Calculated properties

compound & space group & system & functional & remark & CBM effective mass [mₑ] & measured \\
\hline
AgNaTe & P4/nmm & - & DFT-PBEsol & - & 0.07 & - \\
SnCaF$_{2}$I$_{2}$ & P4mm & - & DFT (LDA) & - & 0.37 & - \\
TlKTeCl$_{6}$ & R$\bar{3}$m & 2:2 superlattice & DFT (r2SCAN) & doubtful & 0.55 & - \\
PtSnS$_{4}$ & C2/m & - & DFT (LDA) & - & 0.40 & - \\
Zn$_{2}$HgCdS$_{2}$Se$_{2}$ & P3m1 & 1:1 superlattice & DFT-PBEsol & - & 0.07 & - \\
SiC & P$\bar{6}$m2 & - & GFN1-xTB (tight binding) & - & 0.84 & SiC (alpha, wurtzite, P63mc): electron mass 0.6 m_e (300 K) \\
CaBrCl & P2$_{1}$2$_{1}$2 & 2:2 superlattice & DFT (r2SCAN) & - & 0.88 & - \\
Hf2GeSiO8 & I-4 & - & DFT-PBE & - & 1.24 & - \\